Simulation summary

Ti adatom on Cu(100) by transition-state theory on RPBE with r2SCAN+rVV10's prefactor (remark: the same calculation in r2SCAN+rVV10 missed its lab check on barriers; the prefactor is assumed, and may be tenfold off) -> exchange rate per path with a surface atom at 25 °C 150 s⁻¹, exchange rate per path with a surface atom at 100 °C 18000 s⁻¹, exchange rate per path with a surface atom at 250 °C 4.3e+06 s⁻¹, exchange rate per path with a surface atom at 400 °C 8.9e+07 s⁻¹